Calculated properties

Compound  Symmetry  Functional  Lowest optical phonon frequency at Γ (imaginary shown as negative) [cm^-1]
LiNi3  No. 25  DFT (PBEsol)  129.1
F6K2NNa  No. 225  DFT (PBEsol)  59.58